Simulation summary

| Crystal | System | Functional | Maximum attractive force on the departing MoBr [eV/Å] | MoBr displacement along the outward normal at peak force [Å] | Emission angle θ with respect to the surface normal as the MoBr comes clear [deg] | Translational kinetic energy of MoBr parallel to the surface at the moment of escape [eV] | Rotational and vibrational kinetic energy of MoBr on leaving the surface [eV] | Kinetic energy of the substrate when the MoBr group clears the surface [eV] |
|---|---|---|---|---|---|---|---|---|
| Br/Mo(110) at a coverage of 4.8 atoms/nm² | recoil ejection of MoBr from the surface, 9.63 eV outward recoil normal to the surface applied to all of MoBr including shared ligands, one trajectory, 10 Mo-Mo and 2 Br-Mo bonds to the surface, Mo 2.13 Å below the highest atom, A = 0.84 nm², T = 0 K | r²SCAN molecular dynamics | 3.31 | 0.520 | 29 | 0.04 | 0.48 | 0.59 |